DFT-HSE06 run on V_O near the a-Al2O3/a-SiO2 interface, 0.5 angstroms inside the Al2O3 (amorphous) from interface 2 (remark: one site in one model; a metastable level; includes a wider rearrangement of the stack; a lower structure may be missing; this method missed its lab check) finished: (+2/+1) charge transition level above the a-Al2O3 VBM = 3.93 eV